DFT results

crystal  system  method  remark  result
silicon at the Σ5 (210)[001] symmetric tilt grain boundary in fcc iridium  on an Ir site at a distance of 2.8 Å from the grain boundary plane, 1 solute atom per 0.83 nm² of boundary  r²SCAN  this method missed its lab check  segregation energy from substitutional solution in bulk iridium (negative when the solute is bound) -0.32 eV
aqueous-phase reaction of HF, aided by H3O⁺, with the silicon nitride model compound Si(NHSiH3)2(NH2)-NH2 to break the Si–N bond  3 additional explicit water molecules, 1 M preassociated etchant, alternative associative pathway, not the lowest path found  ωB97M-V/SMD//B3LYP-D4  this method missed its lab check; ωB97M-V's Si-N barriers are far below those from measured etch rates  ΔG‡ at 25 °C (maximum rise in G from the reactants or any prior minimum) 39.9 kJ mol⁻¹
4-atom Ir cluster on the bare TaC(100) surface  best structure from the search, no reaction with the substrate  PBEsol  the same calculation in r2SCAN+rVV10 missed its lab check  energy per atom to break the cluster up completely into isolated adatoms on the surface 0.78 eV; energy cost of splitting off one atom as an isolated adatom 0.90 eV; ΔE per atom relative to bulk metal 1.13 eV; mean adsorption energy per atom relative to free atoms (positive = exothermic) 7.24 eV; splitting energy into 2-atom + 2-atom adsorbed clusters 0.90 eV
a vacancy of S in free-standing monolayer MoS2 (2H) under 2% biaxial compression  -  rev-vdW-DF2  -  equilibrium charge state at midgap 0.00 e
bare AlN(10-10)  surface Al atom (bonded to 3 N, and to O of the adsorbate; 0.1 Å above the adsorbate-free surface's top heavy atom) beside reacted H2O (split into OH (on Al) and H (on N)), coverage 1.08 per nm²  r2SCAN ΔSCF on r2SCAN+rVV10 geometries  its lab check passed, but had no case like this; other products may be lower  Al 2p3/2 chemical shift referenced to the substrate's own Al 2p3/2 line 0.30 eV; Al 2p3/2 XPS shift due to initial-state effects, measured from the substrate's own peak -0.14 eV; final-state (screening) contribution to the Al 2p3/2 binding energy shift from the substrate line 0.44 eV
gas-phase dissociative ionization e⁻ + Ru(allyl)Cl(CO)3 → Ru(allyl)Cl(CO)2⁺ + CO + 2 e⁻  -  r2SCAN-D4//ωB97X-D3(BJ)  not checked against measurements  0 K thermochemical threshold energy 9.79 eV
a-In–Ga–Zn–O with cation ratio In:Ga:Zn = 4:2:3  In atom (neighbours O at 2.05, 2.08, 2.11, 2.20 and 2.22 Å; H at 2.18 Å; nearest metal Ga at 3.23 Å; 2.18 Å from the defect) at interstitial H (charge 0; as H on metal; nearest metals In at 2.0 Å, In at 2.2 Å, Ga at 2.3 Å, In at 2.5 Å and In at 3.3 Å)  HSE06 on r2SCAN geometries  a learned potential made the glass; this method's Ga and In couplings were 30 to 70% too small in two measured radicals; the isotropic part lacks core polarization; this form is never the stable one in HSE06  ¹¹⁵In isotropic hyperfine coupling constant -170 MHz; ¹¹⁵In hyperfine interaction along the principal axis of weakest coupling -165 MHz; principal ¹¹⁵In hyperfine coupling constant of intermediate magnitude -168 MHz; ¹¹⁵In A-tensor principal value (largest by absolute value) -176 MHz
amorphous Hf2Si2O5N2  reaction Si-N + H2O → Si-OH + H-N of one molecule with one Si-N bond, at one 1.78 Å bond picked for a low transition state and for a low product, with the attacked Si bonded to 3 O and 1 N, and the leaving N to 3 Si at angles of 116° and 120° to the bond, at the transition state  r2SCAN+rVV10  a learned potential made the glass  separation between the Si under attack and the departing N 2.35 Å; internuclear distance r between the attacked silicon and the oxygen of the attacking molecule 1.72 Å; distance between the O of the molecule and the transferred H 0.99 Å; distance between the leaving N and the transferred H 1.80 Å
polar orthorhombic (Pca2_1) Hf0.5Zr0.5O2, Si on 6.25% of cation sites, uncompensated O vacancies on 3.12% of O sites  zero stress, single Hf15Zr15Si2O62 SQS, homogeneous polarization switching via Pbcm, O ions crossing the cation planes  LDA  the same calculation in r2SCAN+rVV10 missed its lab check; the polar phase is strongly distorted; real films switch at far lower fields  intrinsic coercive field for forward switching, from the steepest slope of the energy path 28.2 MV/cm; intrinsic coercive field from the maximum slope of the switching path, backward 18.0 MV/cm
the gas-phase dissociative ionization e⁻ + TaEtCl4 → TaCl4 + C2H5⁺ + 2 e⁻  -  PBE0-D3(BJ)//ωB97X-D3(BJ)  not checked against measurements  0 K thermochemical threshold energy 10.34 eV
hydroxylated ZrO2 (monoclinic) (-111), 4.5 bridging OH/nm^2  reaction O-H* + Hf(NEtMe)4 → O-Hf(NEtMe)3* + HNEtMe (first ligand exchange), 1.33 nm² simulation cell  r2SCAN+rVV10  this method missed its lab check on barriers; crowded by its periodic images  activation energy from the adsorbed state 0.26 eV; ETS relative to separated reactants -1.95 eV; energy barrier of the reverse surface reaction, from adsorbed products 0.97 eV
SiO2(101) (α-cristobalite, single SiOH: 4.9 nm⁻²)  I atom (in H2HfI2N; bonded to Hf; one of 2 alike) of the adsorbed product of the step O-HfI3* + NH3 → O-HfI2(NH2)* + HI (earlier: HfI4 binds at O-H and loses I as HI), adsorbed at a surface density of 0.61 × 10¹⁴ per cm²  PBEsol ΔSCF on r2SCAN+rVV10 geometries  its lab check passed, but had no case like this; the product may have lower forms  I 3d5/2 core-level binding energy (CLBE, from the surface's pre-adsorption vacuum level, aligned to one measured peak) 625.35 eV